orthorhombic W3MoSe8 (Imm2, #44), biaxial ε∥ = -2%, (010) plane | PBE+D3(BJ) | cell volume per atom: 19.2 Å3/atom
HgZnS2 (P63mc) | PBE+D3(BJ) | cell volume per atom: 22.3 Å3/atom